elementary step TaCl5* + SiCl3* → TaCl4* + SiCl4* on Si-terminated TaSi2(10-12) | rev-vdW-DF2 (remark: the surface itself rearranges; the barrier may be far too high, as the path may not begin at the reactant's lowest pose; further bonds break past the saddle) | Ta-Cl distance in the transition state (breaking bond): 3.08 Å | Cl-Si distance in the transition state (forming bond): 2.63 Å | magnitude of the transition state's imaginary frequency (rigid slab): 125 cm-1 | net Bader charge on the adsorbate in the transition state: -1.56 e | zero-point correction to the forward barrier: -0.01 eV
surface decomposition of Ta(CH3)Cl2* to Ta(CH3)Cl* + Cl* on the Al termination of Al3Ta(110) | rev-vdW-DF2 | Ta-Cl distance in the transition state (breaking bond): 4.10 Å | magnitude of the transition state's imaginary frequency (rigid slab): 35 cm-1 | net Bader charge on the adsorbate in the transition state: -1.81 e | zero-point correction to the forward barrier: -0.04 eV
TaCl2* → TaCl* + Cl* on the N-terminated ε-TaN(10-11) surface | rev-vdW-DF2 | Ta-Cl distance in the transition state (breaking bond): 3.07 Å | magnitude of the transition state's imaginary frequency (rigid slab): 64 cm-1 | net Bader charge on the adsorbate in the transition state: 0.13 e | zero-point correction to the forward barrier: -0.01 eV